Calculated properties

Within DFT-PBEsol, the band of the bend of OH bonded to Si (mixed with the antisymmetric Si-O stretch of OH bonded to Si; the 3rd highest in wavenumber of 4 such; one mode per cell) at the reacting site before the step O-H* + HfCl4 → O-HfCl3* + HCl on a-SiO2 surface at a coverage of 4.1 OH/nm² (simulation cell of 1.5 nm²) (remark: such values missed their lab check in r2SCAN+rVV10; one small patch, and a learned potential made the glass) is found to have a harmonic wavenumber of 954 cm-1.

The band of the wag of NH2 bonded to Si (mixed with the Si-N stretch of NH2 bonded to Si; 2 modes per cell) at the reacting site after the step N-H* + HfCl4 → N-HfCl3* + HCl on silicon (100)-(2×1) surface with one NH2 group and one hydrogen atom per dimer and the groups lined up on one side of the row (simulation cell of 1.2 nm²) was studied in DFT-PBEsol (remark: the product may have lower forms), where its harmonic wavenumber (intensity-weighted mean) equals 495 cm-1.